Simulation summary

formula	system	functional	dipole moment [D]	HOMO energy [eV]	theoretical HOMO-LUMO gap [eV]	zero-point energy [kJ/mol]	standard entropy at 298 K [J/(mol K)]	harmonic wavenumber of the strongest infrared band [cm-1]
gaseous [Au(triaz)]2	triaz: 1,3-diisopropyltriazenido	PBE0-D3(BJ)	0.12	-5.72	4.61	1079.7	728	1543